First-principles data

Within GGA-PBEsol, RuNiAl2 in P4/mmm is found to have an E_form of -0.7 eV atom⁻¹.
Within PW91, alpha-GaF₃ is found to have an E_form of -2.6 eV atom⁻¹. As measured, GaF3 (R-3c) has a formation enthalpy of -278 kcal/mol (single crystal, 298 K).
ZrScAg5Hg in Amm2 was studied in r²SCAN, where its E_form equals -0.1 eV atom⁻¹.
Within GGA-PBEsol, monoclinic NiPdPt₂Co₄O₈ in C2/m (remark: doubtful: it includes the strain energy of another functional's geometry) is found to have an E_form of -0.9 eV atom⁻¹.
Within GGA-PBE, CrSi2-type TaGe₂ (remark: doubtful: it includes the strain energy of another functional's geometry) is found to have an E_form of -0.2 eV atom⁻¹.
Within PBE+rVV10L, tetragonal SrCaHfRuO₆ in I4̄ is found to have an E_form of -2.7 eV atom⁻¹.
Within GGA-PBEsol, monoclinic KLiNb₂O₆ in C2 (remark: doubtful) is found to have an E_form of -2.6 eV atom⁻¹.
cubic Cu₈O₂SeS in F4̄3m was studied in r2SCAN+D4, where its E_form equals -0.2 eV atom⁻¹.